BaPbZr2O6 (space group P4/mmm), -0.8% strain applied along the [001] axis by PET-OMAD-S (machine-learned potential) → E_strain 0.822 meV/atom, uniaxial normal stress (compression negative) -2.292 GPa
BiF5 (space group P63/mmc) by r2SCAN+D3(BJ) (remark: doubtful) → effective mass of electrons 0.69 m_e
CuSn3O4 (space group P4mm), -1.6% biaxial strain in the (001) plane by r2SCAN+D3(BJ) → density of electronic states g(E) within roughly 0.2 eV on either side of the Fermi level 0.189 states/eV per atom, E_strain 6.294 meV/atom, direction-averaged in-plane stress σ_ip (positive for tension) -3.808 GPa
CoCuGeSi (space group Pm), +0.8% strain applied along the [010] axis by GGA-PBEsol → mean atomic volume 13.0 Å3/atom